Simulation summary

HSE06 on HSE06+D3(BJ) geometries predicts that an added Cl atom (bonded to 2 Hf at 2.44 to 2.74 Å with an angle of 94°; 1.0 Å into the amorphous HfO2 from the interface) at an O dangling bond (backed by two Hf) with Cl in place of the O (charge 0; 1.0 Å into the amorphous HfO2 from the interface) in a stack of 1L WS2 covered by amorphous HfO2 (remark: one small model of the interface) has a ground-state Cl partial charge from intrinsic atomic orbitals of -0.35 e.